Calculated properties

SnAsTe<sub>3</sub> (R3m) by r²SCAN+rVV10 → V/N 29.9 Å^3/atom
Hf(S<sub>0.111</sub>Se<sub>0.889</sub>)<sub>2</sub> (P-3m1), configurationally random alloy by r²SCAN+rVV10 → V/N 24.9 Å^3/atom
ZnGeAs1.5P0.5 (I-42d), random alloy by r2SCAN meta-GGA → V/N 21.8 Å^3/atom
C<sub>13</sub>H<sub>12</sub>Cl<sub>2</sub>N<sub>4</sub>OPb (P-1) by r²SCAN+rVV10 → V/N 10.8 Å^3/atom